According to HSE06 hybrid DFT, a Co atom occupying an Al lattice site in MgAl₂O₄ (Cmcm) (on 1 of 20 sublattice sites) has an a-axis lattice constant of 2.778 Å, a lattice constant b of 9.175 Å, a unit-cell parameter c of 9.371 Å, an average distance from the dopant site to its 6 nearest neighbors of 1.985 Å and a change in cell volume per atom of 0.514 %. According to r2SCAN meta-GGA, a Bi atom occupying an As lattice site in Ag₂InAsTe₄ (I4̄) (on 1 of 4 sublattice sites) has an a-axis lattice constant of 6.585 Å, a unit-cell parameter c of 12.72 Å, an average distance from the dopant site to its 4 nearest neighbors of 3.027 Å and a change in cell volume per atom of 1.607 %. At the r2SCAN meta-GGA level, YMn₇O₁₂ (Im3̄) (remark: not the ground state) shows an a-axis lattice constant of 7.403 Å. According to r2SCAN meta-GGA, a Co atom occupying an Al lattice site in chalcopyrite AgAlSe₂ (x_Co = 10%) has an a-axis lattice constant of 5.986 Å, a unit-cell parameter c of 10.95 Å, an average distance from the dopant site to its 4 nearest neighbors of 2.363 Å and a change in cell volume per atom of -0.415 %. At the r2SCAN meta-GGA level, Sc₄ZrCu (P4/mmm) shows an a-axis lattice constant of 3.206 Å and a unit-cell parameter c of 12.94 Å. According to r2SCAN meta-GGA, Zr2TaRh (P4/mmm) has an a-axis lattice constant of 3.294 Å and a unit-cell parameter c of 6.983 Å. According to r2SCAN meta-GGA, B substituting for S (site 1 of 2) in Y8CP3S4 (R-3m) (1 in 8) has an a-axis lattice constant of 7.842 Å, a unit-cell parameter c of 19.24 Å, an average distance from the dopant site to its 6 nearest neighbors of 2.743 Å and a change in cell volume per atom of -0.093 %. At the DFT (PBEsol) level, a Ga atom occupying a Sn lattice site in NpIrSn (P6̄2m) (x_Ga = 16.7%) shows an a-axis lattice constant of 7.219 Å, a unit-cell parameter c of 3.984 Å, an average distance from the dopant site to its 4 nearest neighbors of 2.657 Å and a change in cell volume per atom of -1.772 %. At the r2SCAN meta-GGA level, a Bi atom occupying a Te lattice site in ordered Mg₀.₅Cd₀.₅S₀.₅Te₀.₅ (Pmm2) (on 1 of 8 sublattice sites) shows an a-axis lattice constant of 4.255 Å, a lattice constant b of 4.398 Å, a unit-cell parameter c of 6.189 Å, an average distance from the dopant site to its 4 nearest neighbors of 2.816 Å and a change in cell volume per atom of 0.391 %. According to DFT (PBEsol), an Er atom occupying a Ta lattice site in TaTe₄ (C2/c) (on 1 of 6 sublattice sites) has an a-axis lattice constant of 9.210 Å, a lattice constant b of 9.227 Å, a unit-cell parameter c of 6.885 Å, an average distance from the dopant site to its 8 nearest neighbors of 3.014 Å and a change in cell volume per atom of 1.734 %. At the DFT (PBEsol) level, a Cd atom occupying an Al lattice site in Ta₂AlC MAX phase (on 1 of 8 sublattice sites) shows an a-axis lattice constant of 3.075 Å, a unit-cell parameter c of 13.96 Å, an average distance from the dopant site to its 12 nearest neighbors of 2.986 Å and a change in cell volume per atom of 0.938 %. At the r2SCAN meta-GGA level, YNi₄As₂ (P4₂/mnm) shows an a-axis lattice constant of 7.213 Å, a unit-cell parameter c of 3.732 Å, a calculated density of 8.098 g/cm³, an average nearest-neighbour interatomic distance of 2.449 Å and a shortest interatomic distance d_min of 2.379 Å. According to r2SCAN meta-GGA, As substituting for V in D022 VAl3 (I4/mmm) (1 in 9) has an a-axis lattice constant of 3.777 Å, a unit-cell parameter c of 8.307 Å, an average distance from the dopant site to its 12 nearest neighbors of 2.861 Å and a change in cell volume per atom of 2.560 %. At the r2SCAN meta-GGA level, Rh₃Pt (I4/mmm) shows an a-axis lattice constant of 3.833 Å and a unit-cell parameter c of 7.678 Å. According to r2SCAN meta-GGA, a B atom occupying a C lattice site (site 1 of 2) in Ti₄C₃As (P6₃/mmc) (x_B = 16.7%) has an a-axis lattice constant of 3.155 Å, a unit-cell parameter c of 22.05 Å, an average distance from the dopant site to its 6 nearest neighbors of 2.250 Å and a change in cell volume per atom of 1.482 %. At the r2SCAN meta-GGA level, BaMgAl (P4/nmm) shows an a-axis lattice constant of 4.883 Å, a unit-cell parameter c of 8.176 Å, a calculated density of 3.213 g/cm³, an average nearest-neighbour interatomic distance of 3.162 Å and an average nearest-neighbor distance around Al (CN = 4) of 2.930 Å. At the r2SCAN meta-GGA level, a Mg atom occupying a W lattice site in MoPt2-type WPt₂ (on 1 of 9 sublattice sites) shows an a-axis lattice constant of 2.773 Å, a lattice constant b of 3.939 Å, a unit-cell parameter c of 8.353 Å, an average distance from the dopant site to its 12 nearest neighbors of 2.798 Å and a change in cell volume per atom of 0.259 %. At the r2SCAN meta-GGA level, Cd substituting for In (11-fold site) in Sc3Ni2In4 (P-6) (1 in 12) shows an a-axis lattice constant of 7.573 Å, a unit-cell parameter c of 3.459 Å, an average distance from the dopant site to its 11 nearest neighbors of 3.080 Å and a change in cell volume per atom of -0.489 %. At the DFT (PBEsol) level, a Ge atom occupying a Sn lattice site in MnCo₂Sn (P4/mmm) (x_Ge = 12.5%) shows an a-axis lattice constant of 4.045 Å, a unit-cell parameter c of 3.117 Å, an average distance from the dopant site to its 14 nearest neighbors of 2.673 Å and a change in cell volume per atom of -1.486 %. At the r2SCAN meta-GGA level, NiAgAl₃ (P3m1) shows an a-axis lattice constant of 4.176 Å and a unit-cell parameter c of 5.101 Å. According to r²SCAN+D3(BJ), ordered GaTe₀.₅Se₀.₅ (P6̄m2) has an a-axis lattice constant of 3.922 Å and a unit-cell parameter c of 16.48 Å. At the r2SCAN meta-GGA level, Cl substituting for Se in Hf4SnC2Se (P-6m2) (1 in 4) shows an a-axis lattice constant of 3.380 Å, a unit-cell parameter c of 13.41 Å, an average distance from the dopant site to its 6 nearest neighbors of 2.786 Å and a change in cell volume per atom of -0.209 %. According to r2SCAN meta-GGA, Cu3In2GaSe6 (C2) has an a-axis lattice constant of 8.110 Å, a lattice constant b of 11.49 Å, a unit-cell parameter c of 12.83 Å and a conventional-cell β of 108.4 °. At the r2SCAN meta-GGA level, HfGeSiN4 (Cm) shows an a-axis lattice constant of 10.02 Å, a lattice constant b of 5.952 Å and a unit-cell parameter c of 6.119 Å.